DFT results

1. dissociation of gaseous Co(C₂H₄) into Co and C₂H₄: B2GP-PLYP-D3(BJ)//ωB97X-D3(BJ) (remark: not checked against measurements; the double hybrid and the other functionals disagree; a ground state's spin is unsure) dissociation energy at 0 K 0.12 eV
2. amorphous In-Ga-Zn oxide (In:Ga:Zn = 1:3:6), Zn atom (bonded to 3 O; to 4 O without the defect; 2.43 Å from the defect) at an O vacancy holding one H (charge +1; as H on metal; the missing O was bonded to 1 In and 2 Zn; nearest metals Zn at 1.9 Å, In at 2.1 Å, Zn at 2.4 Å, Zn at 3.0 Å and Zn at 3.0 Å): r²SCAN (remark: such values missed their lab check; a learned potential made the glass) ⁶⁷Zn quadrupolar coupling constant C_Q 56.6 MHz, quadrupolar asymmetry parameter ηQ 0.22
3. an adlayer of acac on Ru(10-11), 1.59 nm² cell, acac: acetylacetonate: RPBE//rev-vdW-DF2 (remark: not checked against measurements) adlayer energy of formation normalized per adsorbate, 0.6 adsorbates per nm², reference gases CH₄, H₂O and H₂ 5.69 eV, adlayer energy of formation normalized per adsorbate, 1.3 adsorbates per nm², reference gases CH₄, H₂O and H₂ 5.74 eV, adlayer energy of formation normalized per adsorbate, 1.9 adsorbates per nm², reference gases CH₄, H₂O and H₂ 5.79 eV, adlayer energy of formation normalized per adsorbate, 2.5 adsorbates per nm², reference gases CH₄, H₂O and H₂ 6.17 eV, adlayer energy of formation normalized per adsorbate, 3.2 adsorbates per nm², reference gases CH₄, H₂O and H₂ 6.34 eV, adlayer energy of formation normalized per adsorbate, 3.8 adsorbates per nm², reference gases CH₄, H₂O and H₂ 6.84 eV
4. non-crystalline In–Ga–Zn oxide with [In]:[Ga]:[Zn] = 2:1:1, In atom (bonded to 6 O and 1 H; to 6 O without the defect; 1.98 Å from the defect) at interstitial H (charge -1; as H on metal; nearest metals Zn at 1.6 Å, In at 2.0 Å, In at 2.4 Å, Zn at 2.8 Å and Ga at 3.7 Å): LAK on r²SCAN geometries (remark: such values missed their lab check, which had only other elements; a learned potential made the glass; usually not the lowest form at this charge; includes a lasting rearrangement of the glass) ¹¹⁵In NQCC (C_Q) 145 MHz
5. gas-phase reaction GeCl3(NMe2) → GeHCl3 + MeN=CH2: ωB97M-V//PBE0-D3(BJ) (remark: not checked against measurements) single-step barrier height in enthalpy at 298 K 308.1 kJ/mol, activation Gibbs energy ΔG‡ at 298 K and 1 bar for a single step 307 kJ/mol, activation Gibbs energy ΔG‡ at 500 K and 1 bar for a single step 307 kJ/mol, activation Gibbs energy ΔG‡ at 700 K and 1 bar for a single step 308 kJ/mol
6. the aqueous cleavage of the Sn-O bond of Sn(OH)3-OSn(OH)3 (a cluster model of SnO2) by water (helped by NH3), 3 further explicit waters, etchant at 1 mol/L, hydrolysis: PBE0-D3(BJ)/SMD//B3LYP-D4 (remark: this method missed its lab check; the change with temperature is unreliable; the metal has fewer neighbors than in many solids, so may react far more easily than its film; the metal may hold too few waters; ωB97M-V's barriers on metals are below measured ones; forms with a further bridge, which can be much lower, were left out) log10 of the reaction rate per bond in 1/s from the Eyring equation at 80 °C with 1 M etchant 7.5
7. InGaZnO₄ in the amorphous state, defect-free, quenched sample 5: r²SCAN ΔSCF (remark: such values missed their lab check; a learned potential made the glass) change in mean BE(O 1s) − mean BE(In 3d) vs. crystalline In₂O₃ 0.11 eV, average O 1s − Ga 2p core-level binding energy difference minus that of crystalline β-Ga₂O₃ -0.18 eV, change in mean BE(O 1s) − mean BE(Zn 2p) vs. crystalline ZnO -0.32 eV
8. HfO₂ (monoclinic, (010) orientation) between TiN(001) electrode layers, added F atom (bonded to 2 Hf at 2.10 to 2.34 Å and 1 Ti at 2.17 Å; 2.1 Å into the monoclinic HfO2(010) from the electrode's outer plane) at F on O's site (2.1 Å into the monoclinic HfO2(010) from the electrode's outer plane) in a stack: r²SCAN ΔSCF (remark: atoms' shifts narrowly missed their lab check; one small model of the interface; the stack has a lower, rebuilt form; includes a wider rearrangement of the stack; atoms move off their sites; the oxide's binding energies are probably too high) F 1s binding energy relative to the Fermi level, calibrated to one measured line 686.33 eV